Ge3Sn3Si2 in Cm, no. 8
functional: PW91
mean density of states in a window of roughly ±0.4 eV centred on EF: 0.078 states/eV per atom

TiCu4P2As2 in P4/mmm, no. 123, S substitutional on P (4-fold site), on 1 of 8 sublattice sites
functional: PBEsol
mean density of states in a window of roughly ±0.4 eV centred on EF: 0.537 states/eV per atom

Ti2ZrN3 in P-3m1, no. 164
functional: optB88-vdW
mean density of states in a window of roughly ±0.4 eV centred on EF: 0.395 states/eV per atom

CrMoW2N4 in Cm, no. 8, neutral N monovacancy (next to 3 Cr and 3 W), supercell of 24 atoms
functional: PBE
remark: doubtful
mean density of states in a window of roughly ±0.4 eV centred on EF: 0.506 states/eV per atom

bcc Mo
functional: r2SCAN+rVV10
mean density of states in a window of roughly ±0.4 eV centred on EF: 0.632 states/eV per atom

Mo3WZrHf in R3m, no. 160
functional: RPBE
mean density of states in a window of roughly ±0.4 eV centred on EF: 0.551 states/eV per atom

Pd in Fm-3m, no. 225, substitutional Pt, on 1 of 27 sublattice sites
functional: PBE
remark: doubtful
mean density of states in a window of roughly ±0.4 eV centred on EF: 1.633 states/eV per atom

Ga4PAs2Sb in R3m, no. 160, Si substitutional on As (site 2 of 2), Si doping level: 12.5%
functional: PBE+D4
mean density of states in a window of roughly ±0.4 eV centred on EF: 0.086 states/eV per atom

Sr2LiGe3 in Pnnm, no. 58
functional: PBEsol
mean density of states in a window of roughly ±0.4 eV centred on EF: 0.252 states/eV per atom

Al4CuAu in Cmme, no. 67
functional: PBEsol
mean density of states in a window of roughly ±0.4 eV centred on EF: 0.336 states/eV per atom

NiCoHfSi2 in C2/m, no. 12, neutral Si monovacancy (next to 1 Co, 3 Ni and 1 Si), supercell of 30 atoms
functional: vdW-DF-cx
mean density of states in a window of roughly ±0.4 eV centred on EF: 0.642 states/eV per atom

LiLaSb2 in P4/nmm, Ca substituting for La, 1 in 8
functional: PBEsol
remark: doubtful
mean density of states in a window of roughly ±0.4 eV centred on EF: 0.303 states/eV per atom

TiCuNa2S4 in P-6m2, no. 187, Cl substitutional on S (next to 3 Ti), Cl doping level: 6.25%
functional: PBE+U
mean density of states in a window of roughly ±0.4 eV centred on EF: 0.496 states/eV per atom

Si2CGe in Cm, As substituting for Ge (site 1 of 2), 12.5% As
functional: PBE
mean density of states in a window of roughly ±0.4 eV centred on EF: 0.144 states/eV per atom

cubic Laves phase Ni2Sc, Cu substitutional on Ni, Cu doping level: 6.25%
functional: PBE
mean density of states in a window of roughly ±0.4 eV centred on EF: 0.799 states/eV per atom

β-Nb2N
functional: PBE
mean density of states in a window of roughly ±0.4 eV centred on EF: 0.412 states/eV per atom

V2Si3C5 in P3m1, no. 156, neutral Si monovacancy (site 2 of 3), supercell of 40 atoms
functional: LDA
mean density of states in a window of roughly ±0.4 eV centred on EF: 0.447 states/eV per atom

Si8CGe7 in Amm2, no. 38, Sb substitutional on Ge (site 2 of 4), Sb doping level: 14.3%
functional: PBEsol
mean density of states in a window of roughly ±0.4 eV centred on EF: 0.150 states/eV per atom

ZrHfC in Pmn2_1, no. 31
functional: PBE
mean density of states in a window of roughly ±0.4 eV centred on EF: 0.641 states/eV per atom

Nb3AlC2 in P63/mmc, Ga substituting for Al, 25% Ga
functional: PBEsol
mean density of states in a window of roughly ±0.4 eV centred on EF: 0.311 states/eV per atom

skutterudite Ru4EuP12
functional: r2SCAN
remark: doubtful
mean density of states in a window of roughly ±0.4 eV centred on EF: 0.294 states/eV per atom
near-EF spin polarization: 29.45 %

Nb3TaP3N in Pm, no. 6
functional: PBEsol
mean density of states in a window of roughly ±0.4 eV centred on EF: 0.248 states/eV per atom
E_mix (ref. TaNb3N4 and TaNb3P4, both Pmm2): 173 meV/atom

ReWO6 in P4/mmm, no. 123, neutral Re monovacancy, supercell of 32 atoms
functional: PBEsol
remark: doubtful
mean density of states in a window of roughly ±0.4 eV centred on EF: 0.435 states/eV per atom

AlCu3Pd3Fe in P-4m2, no. 115
functional: WC
mean density of states in a window of roughly ±0.4 eV centred on EF: 0.587 states/eV per atom
near-EF spin polarization: -57.49 %
maximum local spin moment: 3.232 μ_B

Si3C in R-3m
functional: LDA
mean density of states in a window of roughly ±0.4 eV centred on EF: 0.214 states/eV per atom

Zr4VTa3C4N4 in P3m1, no. 156, Bi substitutional on Ta, on 1 of 6 sublattice sites
functional: PBE
mean density of states in a window of roughly ±0.4 eV centred on EF: 0.532 states/eV per atom

VGaC2 in P3m1, no. 156, Ge substitutional on Ga (4-fold site), on 1 of 8 sublattice sites
functional: LDA
mean density of states in a window of roughly ±0.4 eV centred on EF: 0.401 states/eV per atom

MoWTaS6, neutral S monovacancy (next to 1 Ta and 2 W) in a sheet, supercell of 27 atoms
functional: r2SCAN
mean density of states in a window of roughly ±0.4 eV centred on EF: 0.390 states/eV per atom

Pt5Ni7Fe2Mn2 in I-42m, no. 121
functional: PBE
mean density of states in a window of roughly ±0.4 eV centred on EF: 0.793 states/eV per atom
near-EF spin polarization: -24.51 %
maximum local spin moment: 3.591 μ_B
E_mix (ref. MnFeNi6 and MnFePt6, both P4/mmm): -42.60 meV/atom

AlMoNbC in P-6m2, no. 187, neutral Mo monovacancy, supercell of 32 atoms
functional: PBE
mean density of states in a window of roughly ±0.4 eV centred on EF: 0.409 states/eV per atom

Al9NbTi2 in C2/m, no. 12, neutral Ti monovacancy, supercell of 36 atoms
functional: r2SCAN
mean density of states in a window of roughly ±0.4 eV centred on EF: 0.337 states/eV per atom

SnSi3Ge4 in P3m1, no. 156, neutral Ge monovacancy (site 4 of 4), supercell of 32 atoms
functional: LAK
mean density of states in a window of roughly ±0.4 eV centred on EF: 0.177 states/eV per atom